- monoclinic CuAl in No. 11: DFT-r2SCAN lattice constant a 2.819 Å, lattice constant b 3.990 Å, lattice constant c 4.930 Å, density 5.651 g/cm³, mean distance to the nearest neighbour 2.476 Å, β of the conventional cell 106.4 °; vs experiment: CuAl (η, C2/m): density = 5.31 g/cm³